Calculated properties

- KTmS2 in R-3m: HSE06 (remark: doubtful) theoretical electronic band gap 2.98 eV
- Cr3Si-type Mo3Si: r²SCAN electronic density of states near the Fermi level (within about 0.4 eV) 0.462 states/eV per atom
- BaLaNO(100) surface in Pca2_1, 7.4 Å thick film: optB88-vdW conduction band minimum below the vacuum level 0.66 eV
- Ag2HgSnTe4 in I-42m, Li atom occupying a Hg lattice site, sublattice concentration 1/4: PBEsol (remark: doubtful) substitutional energy -0.89 eV